First-principles data

When solid Sn(C7H5O2)(Me)3 (C7H5O2 has SMILES O=c1cccccc1[O-]) (P21/c molecular crystal with 4 formula units in the primitive unit cell) is calculated with rev-vdW-DF2, the average length of the Sn–O bonds is 2.258 Å, the average length of the Sn–C bonds is 2.171 Å, the shortest intermolecular carbon–hydrogen contact distance is 2.73 Å, the shortest intermolecular oxygen–hydrogen contact distance is 2.46 Å, the min. intermol. C-C dist. is 3.43 Å and the shortest intermolecular tin–carbon contact distance is 4.29 Å.